According to GGA-PBEsol, Se on Ge's site in diamond-cubic Ge (Fd-3m) (neutral) (remark: rough, as its electronic state depends on the k-points; the host's gap nearly or wholly closes in this functional; the force constants are rough) has a stretching force constant between Se and Ge (the 4 nearest Ge) of 2.7 eV/Å².